Simulation summary

Within PET-OMat-S (machine-learned potential), Ge3Pb2C3 (space group P3m1, no. 156) is found to have an atomic volume of 17.6 Å³/atom.